Simulation summary

Q: What does PBE give for SrSn (Cmcm)?
A: The magnetization M is 0.00 Bohr magnetons per atom.

Task: estimate the r2SCAN result for LiFeSe2 (P3m1).
Answer: magnetization M 0.00 Bohr magnetons per atom

Q: What does HSE06+D3 give for LuBiO2Se (Cmcm)?
A: The magnetization M is 0.00 Bohr magnetons per atom.

Task: estimate the r²SCAN0 result for KCaBe3F9 (P-6c2).
Answer: magnetization M 0.00 Bohr magnetons per atom

Task: estimate the r²SCAN+U+rVV10 result for MnCrCl4 (Fdd2) (remark: the magnetic order is undecided).
Answer: magnetization M 0.17 Bohr magnetons per atom

Task: estimate the HSE06 result for Rb3CuC4 (R-3m).
Answer: magnetization M 0.00 Bohr magnetons per atom

Q: What does r²SCAN+rVV10 give for RuBr2F2 (Cmmm)?
A: The magnetization M is 0.00 Bohr magnetons per atom.

Task: estimate the r²SCAN+U result for FeNF3 (I41md).
Answer: magnetization M 0.00 Bohr magnetons per atom

Q: What does r2SCAN give for CdSbO2Cl (P21/m)?
A: The magnetization M is 0.00 Bohr magnetons per atom.

Task: estimate the r²SCAN+U result for Rb4MnF6 (P4/mmm).
Answer: magnetization M 0.00 Bohr magnetons per atom

Task: estimate the r2SCAN result for TaZn5Ga3 (Cmcm).
Answer: magnetization M 0.00 Bohr magnetons per atom

Q: What does PBE give for CePtSb (P63mc)?
A: The magnetization M is 0.33 Bohr magnetons per atom.

Task: estimate the r2SCAN result for Th3RhIr2P3 (I41md).
Answer: magnetization M 0.00 Bohr magnetons per atom

Q: What does r2SCAN give for HfAl2 (P6/mmm)?
A: The magnetization M is 0.00 Bohr magnetons per atom.

Q: What does r2SCAN give for L21 TiMnRh2?
A: The magnetization M is 1.23 Bohr magnetons per atom.

Task: estimate the r2SCAN result for Li2BaSn (Pmmn).
Answer: magnetization M 0.00 Bohr magnetons per atom

Q: What does HSE06 give for Cs2HfF6 (Fm-3m)?
A: The magnetization M is 0.00 Bohr magnetons per atom.

Q: What does PBE give for HgCdTe2 (P-4m2)?
A: The magnetization M is 0.00 Bohr magnetons per atom.

Task: estimate the r2SCAN result for NaScPt2 (Fm-3m).
Answer: magnetization M 0.00 Bohr magnetons per atom

Task: estimate the PBE result for CsAgSe (Cmcm).
Answer: magnetization M 0.00 Bohr magnetons per atom

Q: What does r²SCAN+rVV10 give for Rb2NiCl6 (P63mc)?
A: The magnetization M is 0.00 Bohr magnetons per atom.

Task: estimate the r2SCAN result for KTlI2 (I4/mmm).
Answer: magnetization M 0.00 Bohr magnetons per atom

Q: What does HSE06 give for Cs2TlYF6 (Fm-3m)?
A: The magnetization M is 0.00 Bohr magnetons per atom.

Q: What does r2SCAN give for Eu2InN (R-3m)?
A: The magnetization M is 3.53 Bohr magnetons per atom.

Q: What does HSE06 give for TlScSe2 (R-3m)?
A: The magnetization M is 0.00 Bohr magnetons per atom.

Q: What does r²SCAN+rVV10 give for K2AuRhCl6 (Fm-3m)?
A: The magnetization M is 0.00 Bohr magnetons per atom.

Q: What does r²SCAN+rVV10 give for rubidium tetrafluoroaluminate (I4/mcm)?
A: The magnetization M is 0.00 Bohr magnetons per atom.

Q: What does r²SCAN+rVV10 give for TlAuBr4 (P21/c)?
A: The magnetization M is 0.00 Bohr magnetons per atom.

Task: estimate the r2SCAN result for Hf2SbO6 (P-1).
Answer: magnetization M 0.00 Bohr magnetons per atom

Q: What does r²SCAN+U give for RbCoO2 (P21/c)?
A: The magnetization M is 0.00 Bohr magnetons per atom.

Task: estimate the r2SCAN result for GdFePO (P4/nmm).
Answer: magnetization M 0.00 Bohr magnetons per atom

Q: What does r2SCAN give for Np2Pt3Si4 (P21/c) (remark: the magnetic order is undecided)?
A: The magnetization M is 0.90 Bohr magnetons per atom.